Calculated properties

MoO$_3$·H$_2$O (P2$_1$); DFT-PBEsol; volume: 10.5 Å³ per atom